Computed values

vdW-DF-cx gives Al<sub>5</sub>NiPt<sub>2</sub>Co<sub>2</sub> in Amm2 (uniaxial strain ∥ [010]: +2.4%) a net moment of 0.02 μB per atom. HSE06 gives Fe<sub>2</sub>MnSi<sub>3</sub> in Cmmm a net moment of 1.13 μB per atom. PBEsol+SOC gives Zn<sub>4</sub>FeSc<sub>2</sub>Ge<sub>2</sub> in I4/mmm (with the lattice vectors of Sc<sub>2</sub>FeAl<sub>4</sub>Ge<sub>2</sub>) a net moment of 0.23 μB per atom. SOGGA predicts that Ni<sub>2</sub>PdCo<sub>5</sub> in R3m (external pressure of 5 GPa) has a net moment of 1.22 μB per atom. LDA gives NiCoFeV in Pmmm a net moment of 0.33 μB per atom. rev-vdW-DF2 predicts that AlCuCoRu in P4mm (+2.25% shear, axes [001] and [110]) has a net moment of 0.37 μB per atom. HSE06 gives BiDy<sub>2</sub>O<sub>2</sub> in I4/mmm a net moment of 2.04 μB per atom. PBEsol gives FrCrTe2 in R-3m a net moment of 0.75 μB per atom. HISS gives SnCoMn in I4mm a net moment of 2.00 μB per atom. When SnCoMn (Ni2In type, P63/mmc) is measured, the saturation moment per atom is 0.7 μB. HSE12s gives Fe2CoMn3 in P2/m a net moment of 0.00 μB per atom. HSE06 gives U2RuGa8 in P4/mmm (remark: not the ground state; doubtful) a net moment of 0.49 μB per atom. AM05 predicts that Ni<sub>3</sub>PtFe<sub>2</sub> in P4/mmm (-2.4% biaxial strain parallel to (001)) has a net moment of 1.19 μB per atom. PBEsol gives AlFe<sub>7</sub>N<sub>2</sub> in P4/mmm (with the lattice vectors of Fe<sub>7</sub>InN<sub>2</sub>) a net moment of 1.18 μB per atom. PBEsol gives PrRbSe<sub>2</sub> in R-3m (+1.6% biaxial strain parallel to (10-10)) a net moment of 0.50 μB per atom. AM05 gives CoPt<sub>2</sub>Fe<sub>2</sub>Mn in P4/mmm a net moment of 1.96 μB per atom. HSE06 gives FeCaBaN<sub>2</sub> in C2/m a net moment of 0.40 μB per atom. HSE06 gives Cu<sub>4</sub>Sc<sub>3</sub> in I4/mmm (+1.6% biaxial strain parallel to (001), zero out-of-plane strain) a net moment of 0.14 μB per atom. PBEsol gives cobalt metal (Co) in P4<sub>1</sub>32 (-4.5% biaxial strain parallel to (110)) a net moment of 1.59 μB per atom. Experiment gives unstrained Co (phase not stated) a saturation moment per atom of 1.72 μB (saturation, low temperature). rVV10 gives C<sub>20</sub>H<sub>16</sub>Br<sub>4</sub>FeS<sub>8</sub>Se<sub>8</sub> in P-1 (uniaxial strain ∥ [010]: +1%) a net moment of 0.08 μB per atom. HSE06 gives Ca2V3O8 in C2/m (+1.5% biaxial strain in the (001) plane) a net moment of 0.23 μB per atom. r2SCAN predicts that VYNO in P4/mmm has a net moment of 0.00 μB per atom. PBEsol gives Fe4S5 in Cmcm a net moment of 0.54 μB per atom. rSCAN predicts that Fe6CN2 in P-31m (at 15 GPa) has a net moment of 1.16 μB per atom. PBEsol+SOC gives AlCoMn in I4mm a net moment of 0.97 μB per atom. LDA gives FeMoSrP<sub>2</sub> in I-4m2 (spin spiral with a rotation angle of 120°) a net moment of 0.00 μB per atom. LDA predicts that ordered FeS<sub>0.25</sub>Te<sub>0.75</sub> in P4mm (+1.5% biaxial strain parallel to (001)) has a net moment of 0.57 μB per atom. PBEsol+SOC gives GaPtU in P-62m a net moment of 0.56 μB per atom. Experiment gives GaPtU (P-62m) a saturation moment per atom of 0.4 μB (Fe2P type, polycrystal, 4.2 K, spontaneous moment). PBEsol predicts that VZrS<sub>2</sub>Se<sub>2</sub> in P-6m2 (with the lattice vectors of MoVS<sub>2</sub>Se<sub>2</sub>) has a net moment of 0.12 μB per atom. HSE06 predicts that CoGe<sub>2</sub>F<sub>6</sub> in P-1 (with the lattice vectors of CrGe<sub>2</sub>F<sub>6</sub>) has a net moment of 0.33 μB per atom. r2SCAN+rVV10 gives Ga<sub>2</sub>Ni<sub>3</sub>IrCo<sub>2</sub> in P-4m2 (+1.5% biaxial strain parallel to (001)) a net moment of 0.60 μB per atom. r2SCAN gives VHf in Pm-3m (parallel spins) a net moment of 1.45 μB per atom. LDA predicts that NiRbF<sub>6</sub> in R-3m (with the lattice vectors of RbPdF<sub>6</sub>) has a net moment of 0.12 μB per atom.